Calculated properties

Q: What does RPBE on r2SCAN geometries give for the recoil ejection of HfF5 from the surface of initially bare amorphous HfO2, then modified (O replaced by 2 F: 7.5 per nm²) (kick along the outward normal to the group HfF5 as a whole with ligands that it shared with its neighbours, which has 2 Hf-F and 4 F-Hf bonds to the surface and whose Hf lies 1.82 Å below the highest atom, 1.19 nm² cell at 0 K) (remark: not checked against measurements; a learned potential made the glass)?
A: The rigid separation energy of neutral HfF5 from the surface (no atoms relaxed) is 11.25 eV.

Q: What does rev-vdW-DF2 give for the reaction Pt(CH3)3(Cp)* + H* → Pt(CH3)3* + CpH* on Pt(111) (remark: this method missed its lab check; only an estimate, as no saddle converged)?
A: The activation energy E_a (reference: reactants adsorbed separately) is 0.67 eV.

Task: estimate the HSE06 result for Ba substituting for Zn in inverse spinel SnZn2O4 (P4_122) (on the 4c site with 4 O neighbours at a mean 1.99 Å) (remark: a charge may not be stable).
Answer: maximum stable charge state 2 e

Q: What does r2SCAN on HSE06 geometries give for a missing N atom neighboring Hf substituting for Al in wurtzite AlN (charge 0, spin 1, about Cs symmetry, nucleus: N with 4 Al at 1.87 to 1.92 Å, 3.63 Å from the atom with the most spin, mean of 2 alike)?
A: The ¹⁴N quadrupole coupling constant e²qQ/h is -0.14 MHz and the local spin population from Voronoi analysis is 0.056 electrons.

Task: estimate the r²SCAN result for BeTe (F-43m) (in shear on (111) along [1-10], other stresses relaxed).
Answer: length of the most stretched Be–Te bond at 17.5% shear strain 2.492 Å, length of the most stretched Be–Te bond at 21% shear strain 2.508 Å, length of the most stretched Be–Te bond at 24.5% shear strain 2.527 Å, length of the most stretched Be–Te bond at 28% shear strain 2.549 Å, length of the most stretched Be–Te bond at 31.5% shear strain 2.575 Å and length of the most stretched Be–Te bond at 35% shear strain 2.607 Å

Q: What does HSE06 give for a regular Al-O bond near the Al2O3/4H-SiC(0001) interface (1.3 Å into the amorphous Al2O3 from interface 1, the Si face, (0001), of 4H-SiC against Al2O3, total charge 0, reaction: among the atoms of Al-O + HF, a step that breaks O-H and forms O-H) (remark: one path at one site in one model; a more direct path may be much lower; not checked against measurements)?
A: The energy of the transition state with respect to the neutral site plus free HF is 0.42 eV.

Q: What does BEEF-vdW on rev-vdW-DF2 geometries give for an ordered monolayer of the silanetriol C4H12O3Si (O-H* + R-Si(OH)3 → O-Si(OH)2R* + H2O, R = butyl) on hydroxylated rutile SnO2(110), with 4.7 terminal OH and 4.7 bridging OH per nm² (3.11 molecules per nm², 2 per cell) (remark: not checked against measurements; sensitive to the slab's thickness; the silanes aren't cross-linked; includes a rearrangement of the surface)?
A: The reaction energy per molecule relative to the uncoated surface and gas-phase molecules (negative = favorable) is -0.44 eV.

Task: estimate the r²SCAN result for NbP (I4_1md) (NbAs-type structure, in shear on (001) along [110], other stresses relaxed).
Answer: initial shear modulus 111 GPa

Task: estimate the rev-vdW-DF2 result for gaseous Pb(C14H24P)2 (C14H24P has SMILES Cc1c(C(C)(C)C)[p-]c(C(C)(C)C)c1C) (from the crystal with space group P21/c, 4 formula units per primitive cell).
Answer: magnitude of the molecular dipole 2.96 D and mean Pb-P bond length 2.875 Å

Q: What does r²SCAN give for a Zn atom (bonded to 5 O; to 4 O without the defect; 2.45 Å from the defect) at an O vacancy with one H 4.8 Å away (charge -1; as H on metal; the missing O was bonded to 1 In and 2 Zn; the metals nearest to the vacant site are In at 1.4 Å, Zn at 2.0 Å, Zn at 2.5 Å, Zn at 3.1 Å and Zn at 3.3 Å) in amorphous In-Ga-Zn oxide (In:Ga:Zn = 1:1:2) (remark: not checked against measurements; a learned potential made the glass; metals trap two of the electrons, and in HSE06 such forms are almost never as stable as charge +1; without the cell's charged background, about 0.2 eV higher per unit of positive charge; with the core hole its sign may differ)?
A: The ΔE_B(Zn 1s, initial state) with respect to the pristine-film Zn average is -0.15 eV and the ΔE_B(Zn 1s, initial state) with respect to the same site in the defect-free cell is -0.38 eV.

Q: What does LAK on r2SCAN geometries give for a Zn atom (bonded to 4 O at 1.97 to 2.07 Å) in a-Ga-Zn-O (cation ratio Ga:Zn = 5:1) (defect-free, quenched sample 4) (remark: such values missed their lab check; a learned potential made the glass)?
A: The ⁶⁷Zn NMR quadrupolar coupling parameter C_Q is -11.7 MHz.

Q: What does r²SCAN give for Hf on Ga's site near the interface of amorphous HfO2 on amorphous InGa3Zn2O8 (6.2 Å into the amorphous InGa3Zn2O8 from interface 1, at a site bonded to 5 O, Fermi level at the VBM of amorphous InGa3Zn2O8, against hcp Hf and α-Ga) (remark: one site in one model; not checked against measurements)?
A: The formation energy of the defect with charge q = +1 is -6.27 eV.

Task: estimate the r²SCAN result for an In atom (bonded to 6 O; 3.67 Å from the defect) at interstitial H (charge -1; as H on metal; nearest metals In at 1.7 Å, In at 2.2 Å, In at 2.6 Å, In at 2.8 Å and In at 2.9 Å) in amorphous In2O3 (a-In2O3) (remark: such values missed their lab check, which had only other elements; a learned potential made the glass; usually not the lowest form at this charge).
Answer: QCC C_Q for In-115 112 MHz and quadrupole asymmetry parameter η 0.64

Task: estimate the HSE06 result for Cr substituting for Al in ordered In0.25Al0.75P (P-43m) (an ordered alloy) (remark: less sure for a partly filled d or f shell; a charge may not be stable; the host's gap may be too narrow; this method missed its lab check).
Answer: (−1/−2) defect level above the top of the valence band 2.38 eV and (−1/−2) defect level below the bottom of the conduction band 0.02 eV

Q: What does transition-state theory on r2SCAN+rVV10 give for the reaction H2 → H* + H* (dissociative adsorption) on clean β-Ga2O3(010) (1.37 nm² cell) (remark: this method missed its lab check on barriers)?
A: The decadic logarithm of the rate per available site in 1/s, from the gas phase over the barrier, at 1 Torr and 100 °C is 5.3, the decadic logarithm of the rate per available site in 1/s, from the gas phase over the barrier, at 1 Torr and 200 °C is 4.9, the decadic logarithm of the rate per available site in 1/s, from the gas phase over the barrier, at 1 Torr and 300 °C is 4.6, the decadic logarithm of the rate per available site in 1/s, from the gas phase over the barrier, at 1 Torr and 400 °C is 4.4, the log10(k/s⁻¹) from the adsorbed state at 100 °C is 11.5 and the log10(k/s⁻¹) from the adsorbed state at 200 °C is 11.6.

Task: estimate the r²SCAN result for polar orthorhombic (Pca21) Hf0.5Zr0.5O2 with N on 3.12% of the anion sites and compensating vacancies on 1.56% of the O sites ((111) film at 0% biaxial strain, one quasi-random Hf16Zr16O61N2 cell, single domain, axis 1 the long one and 3 along the polarization as counted from fluorite) (remark: not checked against measurements).
Answer: e33 -1.04 C m⁻², e31 -1.62 C m⁻², e32 -1.46 C m⁻², e15 -0.24 C m⁻² and e24 0.64 C m⁻²

Task: estimate the optB86b-vdW on r2SCAN geometries result for vacancy-mediated Rh diffusion in WSi2 (I4/mmm) (on Si's site, paired with a vacancy of Si, rich limits set by the pure elements or spontaneous vacancies, ignoring other compounds) (remark: the same calculation in r2SCAN missed its lab check; may not be converged with the cell's size; an upper bound; diffusion in real samples may be far faster).
Answer: diffusion activation energy at the equilibrium vacancy concentration under W-rich conditions 1.96 eV and diffusion activation energy at the equilibrium vacancy concentration under Si-rich conditions 2.42 eV

Q: What does HISS give for Co on Ti's site in tetragonal SrTiO3 (I4/mcm) (net spin 1 μB at charge 0 and 2 μB at charge -1, in a metastable form at charge -1) (remark: the spin is unsure; a lower electronic state was found; depends on the cell's size; may include a distortion of the host itself; this method missed its lab check)?
A: The (0/−1) defect level above the top of the valence band is 1.24 eV and the (0/−1) defect level below the bottom of the conduction band is 2.82 eV.

Task: estimate the r2SCAN ΔSCF result for a Zn atom (with a share of the trapped electrons; neighbours O at 1.92, 1.99 and 2.04 Å; nearest metal Zn at 2.47 Å; 1.81 Å from the defect) at an O vacancy with one H 2.7 Å away (charge -1; as H on metal; the missing O was bonded to 1 In and 2 Zn; the metals nearest to the vacant site are Zn at 1.2 Å, Zn at 1.8 Å, In at 2.3 Å, Ga at 2.9 Å and Ga at 2.9 Å) in amorphous InGaZnO4 (a-InGaZnO4) (remark: not checked against measurements; a learned potential made the glass; metals trap two of the electrons, and in HSE06 such forms are almost never as stable as charge +1; without the cell's charged background, about 0.2 eV higher per unit of positive charge).
Answer: Zn 2p core-level binding energy shift relative to the Zn average in the defect-free film -0.41 eV

Task: estimate the HSE06 on r2SCAN+rVV10 geometries result for cation–anion codoped Pca2₁ HfO2 (Sc on 6.25% of cation sites, H on 3.12% of anion sites) (stress-free, one quasi-random Hf30Sc2O62H2 cell, uniform polarization reversal through the tetragonal structure).
Answer: calculated energy band gap (at the transition state) 6.01 eV

Q: What does r²SCAN give for interstitial H paired with F sitting off-centre in the Mo vacancy in Mo (Im-3m) (108-site supercell, 2.13 Å apart, sharing no host neighbours, F beside 5 Mo, H beside 3 Mo)?
A: The V_rel(pair) − ΣV_rel(isolated defects) is -1.2 Å³, the maximum displacement d_max of the host atoms is 0.09 Å, the F Bader charge is -0.79 e, the minimum F-Mo distance is 2.16 Å, the displacement of F from the ideal lattice site is 1.09 Å and the H Bader charge is -0.40 e.

Task: estimate the r²SCAN result for an In atom (bonded to 5 O; 2.48 Å from the defect) at an O vacancy holding one H (charge -1; as H on metal; the missing O was bonded to 4 In; nearest metals In at 2.0 Å, In at 2.0 Å, In at 2.5 Å, In at 2.5 Å and Zn at 3.4 Å) in amorphous In-Ga-Zn oxide (In:Ga:Zn = 10:1:1) (remark: not checked against measurements; a learned potential made the glass; it may ionize in a larger cell; metals trap two of the electrons, and in HSE06 such forms are almost never as stable as charge +1; without the cell's charged background, about 0.2 eV higher per unit of positive charge; with the core hole its sign may differ).
Answer: ΔE_B(In 1s, initial state) with respect to the pristine-film In average 0.24 eV and ΔE_B(In 1s, initial state) with respect to the same site in the defect-free cell 0.21 eV

Task: estimate the RPBE//r2SCAN+rVV10 result for the removal of one surface atom as H2O(g) on initially bare rutile GeO2(110) surface at HCl coverage of 8.4 nm⁻² (1.07 nm² cell) (remark: not checked against measurements; an upper bound; sensitive to the slab's thickness).
Answer: energy of removal at the most favourable site found, using surface ligands where any are needed 0.81 eV

Q: What does harmonic transition-state theory on optB88-vdW//rev-vdW-DF2 give for the reaction Al(C2H5)(Cp)* → Al(C2H5)* + (Cp)* on Al/Sc-terminated Al3Sc(111) (remark: the same calculation in rev-vdW-DF2 missed its lab check on barriers)?
A: The base-10 logarithm of the forward reaction rate constant in s⁻¹ at 200 °C is 10.4, the base-10 logarithm of the forward reaction rate constant in s⁻¹ at 300 °C is 10.8, the base-10 logarithm of the forward reaction rate constant in s⁻¹ at 400 °C is 11.0 and the log10(k_rev/s⁻¹) at 300 °C, per site at unit coverages is 3.7.